hybrid DFT (HSE06) predicts that RuAgRbF6 [P312] has a calculated E_gap of 2.39 eV.

DFT (r2SCAN) predicts that the 121Sb Mössbauer spectrum of Cu2Sb3 [R-3c] has a Sb isomer shift relative to InSb of -2.19 mm/s, a signed quadrupole coupling constant (QCC) of Sb of -5.73 mm/s, a Vzz at the Sb nucleus of 13.1 ×10²¹ V/m² and a ηQ(Sb) of 0.88.